DFT results

compound & symmetry & method & ΔEf [eV atom⁻¹] \\
\hline
HfCuAuIn & F-43m & DFT-r2SCAN & -0.30 \\